Calculated properties

At the optB88-vdW//rev-vdW-DF2 level, AlHCl2 adsorbed on Al-terminated D023-ZrAl3(110) (remark: the same calculation in rev-vdW-DF2 missed its lab check) shows an E_ad (negative = bound) of -2.11 eV and a formation energy, ΔE_form, using solid Al, HCl gas and H₂ gas as references of -4.02 eV.